Simulation summary

compound & symmetry & theory & remark & result \\
\hline
Cs2I3BrF2 & #107 & mTASK & - & hole mass (harmonic mean over directions) 1.863 m_e \\
strontium cadmium bismuth antimonide (Sr2CdBiSb) & #36 & GLLB-SC & - & hole mass (harmonic mean over directions) 0.147 m_e \\
ordered Mg0.5Zn0.5Ag2SiS4 & #38 & HLE17 & doubtful & hole mass (harmonic mean over directions) 1.344 m_e \\
LiCuZnHfS4 & P222 & DFT-LDA & - & hole mass (harmonic mean over directions) 1.229 m_e; shear modulus (Hill average) 15.83 GPa; Young's modulus (Hill average) 44.21 GPa; highest zone-centre vibration of the computed cell 435.9 cm⁻¹; Poisson's ratio (Hill average) 0.396; longitudinal speed of sound in a polycrystal 4.395 km/s \\
rubidium magnesium phosphide (RbMgP) & #129 & TPSS & - & hole mass (harmonic mean over directions) 0.750 m_e \\
BiSbS2I2 & #31 & GLLB-SC & - & hole mass (harmonic mean over directions) 0.715 m_e \\
Cd4HgSSe4 & Imm2 & r²SCAN & - & hole mass (harmonic mean over directions) 0.247 m_e \\
TaVP2O10 & P4mm & optB88-vdW & - & hole mass (harmonic mean over directions) 1.761 m_e \\
ordered BiSbS0.5Te2.5 & #10 & r2SCAN+rVV10 & doubtful: the gap is so narrow that the bands may be inverted & hole mass (harmonic mean over directions) 0.106 m_e \\
alpha-PbO2-type germania & #60 & r²SCAN & doubtful & hole mass (harmonic mean over directions) 0.966 m_e \\
ordered InAs0.25P0.25Sb0.5 & #82 & mBJ & - & hole mass (harmonic mean over directions) 0.108 m_e \\
Be4Si3CN8 & #5 & r²SCAN & - & hole mass (harmonic mean over directions) 0.706 m_e; energy of mixing from BeCN2 and BeSiN2 in the I-42d structure 67.12 meV/atom \\
K3ScH6 & C2/m & DFT-LDA & doubtful & hole mass (harmonic mean over directions) 1.680 m_e \\
gallium aluminum arsenide (GaAl2As3) & #36 & LAK & - & hole mass (harmonic mean over directions) 0.301 m_e \\
cadmium metastannate & #161 & r2SCAN+D3(BJ)-ATM & - & hole mass (harmonic mean over directions) 2.107 m_e \\
zinc gallium tin nitride (ZnGa2SnN4) & #25 & r²SCAN & doubtful: the gap is so narrow that the bands may be inverted & hole mass (harmonic mean over directions) 0.819 m_e \\